First-principles data

## LaAuAs2 (space group P2_1/m)
DFT-r2SCAN results
volume: 24 Å³/atom

## NiTa3S6 (space group P6_322)
r2SCANh results
volume: 17 Å³/atom